{"formula": "Cr11Si24Te", "sg": "F222, No. 22", "xc": "r2SCANh", "magnetic moment [μB/atom]": 0.00}
{"formula": "Ag7CdCr8Hf8S32", "sg": "Fmm2", "xc": "r²SCAN", "remark": "the magnetic order is undecided", "magnetic moment [μB/atom]": 0.44}
{"formula": "WRh7", "sg": "Fm-3m", "xc": "r²SCAN", "magnetic moment [μB/atom]": 0.00}
{"formula": "ZrTiC", "sg": "C2/m", "xc": "r²SCAN", "magnetic moment [μB/atom]": 0.00}
{"formula": "Cd8CuSb15", "sg": "P1, No. 1", "xc": "r2SCAN+rVV10", "magnetic moment [μB/atom]": 0.00}
{"formula": "Be2TeSe", "sg": "I-42d", "xc": "HSE06+D3", "magnetic moment [μB/atom]": 0.00}
{"formula": "Zr15AuO32", "sg": "I-42m, No. 121", "xc": "r²SCAN", "magnetic moment [μB/atom]": 0.00}
{"formula": "Sn2Ti5C3", "sg": "R-3m, No. 166", "xc": "r2SCAN+rVV10", "magnetic moment [μB/atom]": 0.00}
{"formula": "Zr2O", "sg": "P312, No. 149", "xc": "r²SCAN", "magnetic moment [μB/atom]": 0.00}
{"formula": "Ti4Li2O9", "sg": "P-3c1, No. 165", "xc": "r²SCAN", "magnetic moment [μB/atom]": 0.00}
{"formula": "La3O3Se", "sg": "R-3", "xc": "r2SCAN+rVV10", "magnetic moment [μB/atom]": 0.00}
{"formula": "Bi2InO6", "sg": "P321", "xc": "r2SCAN+rVV10", "magnetic moment [μB/atom]": 0.00}
{"formula": "A15 Nb3Te", "xc": "LDA", "magnetic moment [μB/atom]": 0.00}
{"formula": "InCdPS", "sg": "R3m, No. 160", "xc": "r²SCAN", "magnetic moment [μB/atom]": 0.00}
{"formula": "Ga2Ti3N", "sg": "P4132, No. 213", "xc": "PBEsol", "magnetic moment [μB/atom]": 0.00}
{"formula": "Cr3LiO8", "sg": "Pnnm, No. 58", "xc": "HSE06", "magnetic moment [μB/atom]": 0.00}